Calculated properties

La2Pd4As3P [Amm2] by LAK (remark: doubtful: it includes the strain energy of another functional's geometry) => mixing enthalpy with respect to I4/mmm LaPd2As2 and I4/mmm LaPd2P2 3.362 meV/atom
La2Pd4AsP3 [Amm2] by PBE (remark: doubtful: it includes the strain energy of another functional's geometry) => mixing enthalpy with respect to I4/mmm LaPd2As2 and I4/mmm LaPd2P2 0.669 meV/atom